Calculated properties

Formula & Symmetry & Case & Theory & Result & expt. \\
\hline
SmB5P & P4mm & - & PBE & lattice constant a 4.238 Å; lattice constant c 4.535 Å; crystal density 4.798 g/cc; average nearest-neighbor distance ⟨dNN⟩ 1.864 Å; shortest P–neighbor distance in the first coordination shell 1.830 Å; longest center-to-vertex distance in the P coordination polyhedron 2.013 Å & - \\
hcp iridium & - & biaxial ε∥ = +3%, (11-20) plane & PBE & lattice constant a 2.798 Å; lattice constant c 4.579 Å; crystal density 21.08 g/cc; average nearest-neighbor distance ⟨dNN⟩ 2.698 Å; shortest Ir–neighbor distance in the first coordination shell 2.698 Å; longest center-to-vertex distance in the Ir coordination polyhedron 2.805 Å & unstrained Ir (native iridium, Fm-3m): density = 22.65 g/cm³ \\
EuIr4In2Si4 (europium iridium indium silicide) & I-42m, tetragonal & - & PBE+U & lattice constant a 6.975 Å; lattice constant c 8.365 Å & - \\
Cd4Zn2S3Se3 & P-3m1 & - & r²SCAN & lattice constant a 3.841 Å; lattice constant c 19.03 Å; crystal density 6.240 g/cc; average nearest-neighbor distance ⟨dNN⟩ 2.709 Å & - \\
PbClBr & P4/nmm, tetragonal & - & PBE & lattice constant a 5.129 Å; lattice constant c 7.234 Å; crystal density 5.629 g/cc; average nearest-neighbor distance ⟨dNN⟩ 3.122 Å & - \\
Gd2Re3Os & P63/mmc & - & PBE+U & lattice constant a 5.331 Å; lattice constant c 9.184 Å & - \\
ordered PdGe0.5Si0.5 & Pmn21, orthorhombic & biaxial ε∥ = +1%, (100) plane & PBEsol & lattice constant a 3.414 Å; lattice constant b 5.745 Å; lattice constant c 6.217 Å; crystal density 8.541 g/cc; average nearest-neighbor distance ⟨dNN⟩ 2.470 Å; shortest Si–neighbor distance in the first coordination shell 2.432 Å & - \\
ordered GaSe0.25S0.75 & P3m1, trigonal & biaxial ε∥ = +2.4%, (0001) plane & PBE+D3(BJ) & lattice constant a 3.737 Å; lattice constant c 15.36 Å; crystal density 4.057 g/cc; average nearest-neighbor distance ⟨dNN⟩ 2.410 Å; shortest S–neighbor distance in the first coordination shell 2.391 Å; longest center-to-vertex distance in the S coordination polyhedron 2.394 Å & - \\